Computed values

Crystal & Space group & Functional & Index of refraction at 589 nm for light polarized perpendicular to the c-axis & RI at 589 nm (along c) \\
\hline
cesium calcium chloride Cs$_2$CaCl$_4$ & I4/mmm & r2SCAN+rVV10 shifted to the HSE06 gap & 1.63 & 1.64 \\
rubidium americium vanadium oxide Rb$_3$AmV$_2$O$_8$ & P-3m1 & r2SCAN shifted to the HSE06 gap & 1.87 & 1.86 \\